DFT results

GaSb (gallium antimonide) (F-43m), PKA on the Ga sublattice, PKA coordinated by 4 Sb, 144-atom supercell, 0 K, recoil direction [-1 -0.72 0.65], 11° from the direction to a bonded neighbor, impact parameter 0.5 Å with the Sb atom 2.6 Å ahead, single trajectory, PKA energy 15.7 eV; r²SCAN molecular dynamics (remark: the pseudopotentials are a few % off in the closest collision); potential energy relative to the perfect crystal at 6.44 fs 1.04 eV; potential energy relative to the perfect crystal at 8.21 fs 1.85 eV; potential energy relative to the perfect crystal at 11.93 fs 4.55 eV; potential energy relative to the perfect crystal at 19.01 fs 10.08 eV; potential energy relative to the perfect crystal at 28.6 fs 4.50 eV; potential energy relative to the perfect crystal at 40 fs 2.46 eV
bare Cu(110), ordered monolayer of the phosphonic acid C8H19O3P (R-PO(OH)2 → RPO3H* + ½ H2, R = octyl), 4.46 molecules per nm², 2 per cell; rev-vdW-DF2 (remark: this kind of calculation missed its lab check; such changes were mostly too negative; a thicker slab binds a little more weakly); WF shift vs. uncoated substrate -0.47 eV
beta-Ga2O3 (C2/m), Ca on Ga's site next to Fe on Ga's site, in its lowest form at each charge; DD-r²SCAN (remark: not checked against measurements); trace of the relaxation volume tensor for q = -1, EF at the VBM 14.5 Å3; charge-state -1 relaxation volume, Fermi level pinned to the conduction band edge 7.4 Å3
reaction 2 Co(acac)2(g) + 7 SiCl4(g) → Co2Si(s) + 6 SiCl2(g) + 6 C2H2(g) + 8 CO(g) + 16 HCl(g), acac: acetylacetonate; rev-vdW-DF2 (remark: this method missed its lab check, putting depositions too far uphill); electronic energy of reaction 45.63 eV; ΔrG at 200 °C, pi = 1 bar for every gas 22.23 eV; ΔrG at 300 °C, pi = 1 bar for every gas 17.98 eV; ΔrG at 400 °C, pi = 1 bar for every gas 13.74 eV
yttrium aluminum garnet (Y3Al5O12), substitutional vanadium impurity at the Al site, substitutional site 16a, coordination number 6 with O ligands, mean bond length at the site 1.92 Å; r2SCAN; distance between V and its nearest neighbor O in the 0 charge state 2.01 Å; displacement of V from the lattice site in charge state 0 0.00 Å; distance between V and its nearest neighbor O in the -1 charge state 2.11 Å; displacement of V from the lattice site in charge state -1 0.00 Å
AlN (aluminum nitride), O–Y complex (O_N–Y_Al), charge -1, atom: Al with 1 O at 1.76 Å and 3 N at 1.86 to 1.91 Å, 1.8 Å from the defect; r²SCAN ΔSCF (remark: such values missed their lab check, which had only other elements); Al 2p core-level binding energy shift from the defect-free crystal -0.28 eV; initial-state contribution to the Al 2p core-level shift relative to the perfect crystal -0.20 eV; final-state term of the Al 2p CLS (referenced to the defect-free bulk) -0.08 eV
4H-SiC (P63mc), F on C's site next to Ga on Si's site, 4H polytype, charge +1, spin 1/2, on the hexagonal site of Si and the quasi-cubic site of C, about C1 symmetry, nucleus: F with 2 Si at 1.87 to 1.88 Å, part of the defect, 2.57 Å from the atom with the most spin; HSE06 (remark: this charge is never the stable one); N↑ − N↓ in the atom's Voronoi cell 0.120 electrons; s-orbital spin population in the atom's PAW sphere 0.016 electrons; atomic p spin population ρp (PAW sphere) 0.020 electrons
gas-phase dissociative ionization e⁻ + MoO2H(iPr-amd) → Mo(O)H(iPr-amd)⁺ + O + 2 e⁻, iPr-amd: N,N'-diisopropylacetamidinato; PBE0-D3(BJ)//ωB97X-D3(BJ) (remark: not checked against measurements); 0 K thermochemical threshold energy 12.57 eV
ordered Ga0.5Al0.5Sb (P-4m2), substitutional Rh impurity at the Ga site, atomically ordered alloy; r²SCAN+rVV10; distance between Rh and its nearest neighbor Sb in the +1 charge state 2.55 Å; displacement of Rh from the lattice site in charge state +1 0.10 Å
orthorhombic PbZrO3, substitutional N impurity at the O site, 4f site, 2-fold Zr coordination, mean distance 2.05 Å; r²SCAN with HSE06 band edges (remark: an unsure finite-size correction; the host's gap is unsure; this method missed its lab check); charge-state transition level (+5/+2) referenced to the VBM 1.08 eV; charge-state transition level (+5/+2) under the CBM 2.77 eV
gas-phase dissociation SiCl3(iPr-amd)⁺ → SiCl2(iPr-amd)⁺ + Cl, iPr-amd: N,N'-diisopropylacetamidinato; ωB97M-V//ωB97X-D3(BJ) (remark: not checked against measurements); energy of dissociation at 0 K 0.83 eV
tetragonal P4mm PbZr0.5Ti0.5O3(001) ferroelectric capacitor with Ni(001) electrodes under short-circuit boundary conditions, 16 cation planes thick, ending in (Zr,Ti)O2 below and PbO above, ordered alloy, fcc Ni strained to fit the film, single domain, polarized toward the top interface; LDA on r²SCAN+rVV10 geometries (remark: the same calculation in HSE06 missed its lab check); electron SBH at the interface on the tail side of the polarization vector 1.25 eV; Φn (P pointing toward the interface) 0.82 eV; hole injection barrier at the electrode from which the polarization points away 1.09 eV; p-type Schottky barrier with polarisation pointing towards the interface 1.52 eV
transition state for the gas-phase silylation reaction MoCl4 + Si2Cl6 → Mo(SiCl3)Cl3 + SiCl4, S = 1 pathway; ωB97X-D3(BJ); length of the breaking Mo–Cl bond 2.36 Å; Mayer bond order of the breaking Mo–Cl bond 0.92; Si–Si distance of the bond being broken 2.87 Å; Mayer bond index of the cleaving Si–Si bond 0.27; forming Mo–Si bond length 2.55 Å; Mayer bond order of the forming Mo-Si bond 0.66
SiClF2* → SiClF* + F* on Si/Ti-terminated Ti5Si3(0001); harmonic transition-state theory on rev-vdW-DF2 (remark: this method missed its lab check on barriers; the program warned about an electronic state; no saddle was found on the path); log10 of the forward rate constant in s⁻¹ at 200 °C 8.6; log10 of the forward rate constant in s⁻¹ at 300 °C 9.6; log10 of the forward rate constant in s⁻¹ at 400 °C 10.2; log10 of the reverse reaction rate per site in s⁻¹ at unit coverages and 300 °C 0.7
TS2 (WO2(OH)-OWO2OH + H3PO4, W–O cleavage, WO3 cluster model, aq.), 6 further explicit waters, etchant at 1 mol/L, a path on which the metal first binds the new group; at this point: W-O breaks; ωB97M-V/SMD//B3LYP-D4 (remark: the vibrations don't confirm a saddle); W-O WBO (bond to leaving group) 0.05; net atomic charge of the tungsten centre from intrinsic atomic orbitals 2.08 e; IAO partial charge of the leaving oxygen atom -0.74 e
ordered Hf0.5Zr0.5O2 (Pc), W–Y complex (W_Hf–Y_Zr), polar orthorhombic phase, Hf and Zr in alternate (001) planes, charge -1, spin 1, about C1 symmetry, nucleus: Zr with 7 O at 2.04 to 2.25 Å, 3.44 Å from the atom with the most spin; HSE06 (remark: hardly checked against measurements for such a metal; the isotropic part is numerically unsure by about 3 MHz; the isotropic part lacks core polarization); a_iso(⁹¹Zr) -6.43 MHz
Zn_Hf defect near the interface between amorphous HfO2 and the amorphous In3GaZn2O8 beneath it, d = 0.9 Å from interface 2 into a-HfO2, local coordination 8 × O; HISS (remark: one site in one model; includes a wider rearrangement of the stack; involves a charge at which the stack's own anions bond to each other; not converged with the cell's size; the same calculation in HSE06 missed its lab check); effective electron correlation energy, U_eff, of the defect in charge state +1 -0.31 eV
Co(C5H5)(CO)2 adsorbed on the clean Pd(111) surface, molecular adsorbate, areal density 0.95 nm⁻²; vdW-DF2; d_min(C_ads-Pd_surf) 2.07 Å
Zn:ZrO2 in the antipolar Pbca phase, 3.12 cation% Zn, with compensating V_O on 1.56% of O sites, in-plane lattice fixed to the polar phase's (001) plane at -2% biaxial strain, most stable orientation of this phase, one Zr31ZnO63 special quasirandom structure; HSE06 on r²SCAN+rVV10 geometries (remark: not checked against measurements); film energy relative to the polar orthorhombic phase (Pca2_1) film -30.8 meV per formula unit
the reaction (Cp)* → cyclo[CCHCHCHCH]* + H* on Si-terminated HfSi(210) (axes b < c < a); optB88-vdW//rev-vdW-DF2 (remark: the same calculation in rev-vdW-DF2 missed its lab check); barrier height from the adsorbed reactant to the transition state 1.50 eV
rearranged form of amorphous HfO2 with F, then modified (added HF: 1.7 per nm²), recoil ejection of HfF from the surface, kick along the outward surface normal applied to HfF as a unit, 4 Hf-F and 1 Hf-O surface bonds, Hf 1.84 Å beneath the topmost atom, 1.19 nm² supercell, T = 0 K; r2SCAN (remark: not checked against measurements; a learned potential made the glass); E_removal (neutral HfF to infinite separation, unrelaxed) 20.30 eV
C-type Y2O3, interstitial B; HSE06; distance between B and its nearest neighbor O in the -2 charge state 1.43 Å; distance between B and its nearest neighbor O in the -3 charge state 1.49 Å
NiSi2 (Fm-3m), H trapped at a vacancy of Ni, H next to 2 Si, including the vacancy's formation, H taken from H2 gas, removed Ni referred to the pure element; RPBE on rescaled r²SCAN geometries (remark: not checked against measurements); dissolution energy neglecting zero-point vibrations 3.20 eV; zero-point-corrected dissolution energy (zero-point term from r²SCAN) 3.23 eV
TiCpCl adsorbed on Si/Ti-terminated C54-TiSi2(131) (axes a < b < c); RPBE//rev-vdW-DF2 (remark: the same calculation in rev-vdW-DF2 missed its lab check); formation energy relative to Ti(s), CH4(g), HCl(g) and H2(g) 2.48 eV
H2 adsorbed on Ru(10-15) in the presence of 2.4 preadsorbed ethylbenzene molecules per nm², 1.69 nm² cell, PhEt: ethylbenzene; optB88-vdW//rev-vdW-DF2 (remark: a rough estimate, and no saddle); energy barrier for the molecule to penetrate the adlayer, relative to the gas phase 0.37 eV
glassy InGaZnO4, one Kr atom, most stable site in a single supercell, center 2.12 Å from the nearest unperturbed host atom, shortest guest–host distance d(Kr–Zn) = 2.74 Å, static; r²SCAN+rVV10 (remark: a learned potential made the glass; bonds of the glass change); q_Bader(Kr) 0.01 e; greatest distance moved by any atom of the glass 1.03 Å; glass-network distortion energy ΔE_dist 0.45 eV; strain energy still stored in the matrix after removal of the gas species 0.11 eV
GaAs (gallium arsenide), Ga–O complex (Ga_As–O_As), charge 0, spin 1/2, about C1 symmetry, nucleus: Ga with 1 Ga at 2.37 Å and 3 As at 2.46 to 2.48 Å, 2.37 Å from the atom with the most spin; HSE06; N↑ − N↓ in the atom's Voronoi cell 0.002 electrons; s-orbital spin population in the atom's PAW sphere -0.004 electrons; atomic p spin population ρp (PAW sphere) -0.005 electrons; Nd↑ − Nd↓ in the atom's PAW sphere 0.005 electrons
GaN, layered hexagonal, buckling suppressed by constraint, cation-site dopants Mg (16.7%) and Zr (16.7%), epitaxial constraint: wurtzite-phase (0001), biaxial strain -2%, single quasirandom configuration, Ga32Mg8Zr8N48; HSE06 on r²SCAN+rVV10 geometries (remark: this method missed its lab check); calculated E_gap (counting any defect levels) 2.8 eV
bare hexagonal La2O3(0001), ordered monolayer of the phosphonic acid C12H27O3P (R-PO(OH)2 → RPO3H* + H*, R = dodecyl, H* on a surface anion), 3.74 molecules per nm², 2 per cell; r²SCAN+rVV10 on rev-vdW-DF2 geometries (remark: not checked against measurements; protons moved, so the layer isn't quite the equation's product; includes a rearrangement of the surface); reaction energy per molecule relative to the uncoated surface and gas-phase molecules (negative = favorable) -4.79 eV
aqueous conversion of [Ce(C2H5O7P2)(H2O)6] (dodecahedral, doublet, ligand bound by 2 phosphoryl O, protonated at alcohol O and phosphoryl O) to [Ce(C2H5O7P2)(H2O)5] (capped trigonal prismatic, doublet, ligand bound by 2 phosphoryl O, protonated at alcohol O and phosphoryl O), balanced by liquid water; ligand, in any protonation state: 1-hydroxyethane-1,1-diphosphonate; LC-ωPBE-D3(BJ)/SMD//B3LYP-D4 with no outer waters (remark: not checked against measurements); standard-state Gibbs free energy change (25 °C) -3.4 kJ mol⁻¹
α-cristobalite SiO2(101) surface with 4.9 single silanol groups per nm², band of the skeletal bend at CH bonded to two C and Ru (mixed with the bend of CH bonded to two C and Ru; skeletal bend at Ru bonded to five C and two O; the higher in wavenumber of 2 such; one mode per cell) at the reacting site before the step O-Ru(C5H5)* + H2O + H2O → O-Ru(OH)* + CpH + H2O (earlier: RuCp2 binds at O-H and loses Cp as CpH), supercell cross-section 1.6 nm²; rev-vdW-DF2 (remark: such values missed their lab check in r2SCAN+rVV10); harmonic frequency 799 1/cm
amorphous InGaZnO_x (In/Ga/Zn molar ratio 1/4/1), Ga atom (with a share of the trapped electrons; neighbours O at 1.92, 2.01, 2.04 and 2.11 Å; nearest metal Zn at 2.73 Å; 1.56 Å from the defect) at an O vacancy (charge 0; the missing O was bonded to 2 Ga and 1 Zn; nearest metals Ga at 1.6 Å, Zn at 1.7 Å, Ga at 2.2 Å, Ga at 2.6 Å and In at 3.3 Å); LAK on r²SCAN geometries (remark: such values missed their lab check; a learned potential made the glass); ⁷¹Ga quadrupole coupling constant (C_Q) -17.5 MHz; asymmetry parameter of the nuclear quadrupole interaction 0.40